SnIn in I-4m2, #119 | PET-OMAD-S (machine-learned potential) | highest zone-centre vibration of the computed cell 135.1 cm⁻¹